Simulation summary

Sr2HgGe in P4/mmm (P4/mmm order with 67% unlike pairs) was studied in DFT-r2SCAN, where its volumetric mass density equals 6.296 g cm⁻³, its mean nearest-neighbour distance equals 3.351 Å, its a-axis lattice constant equals 7.824 Å and its c equals 7.729 Å. InSnSe in R-3m was studied in r2SCAN+D3(BJ), where its volumetric mass density equals 5.459 g cm⁻³, its mean nearest-neighbour distance equals 2.714 Å, its a-axis lattice constant equals 4.296 Å, its c equals 35.68 Å and its ⟨d⟩ from the Se site to its 3 NNs equals 2.707 Å.